Simulation summary

Crystal  Space group  Functional  Remark  Energy of mixing ΔE_mix (reference states: Ca2MgAsSb and Ca2MgAsBi, both in space group Cmc21) [meV per atom]
As2BiCa4Mg2Sb  #8  LDA  doubtful: it includes the strain energy of another functional's geometry  1.517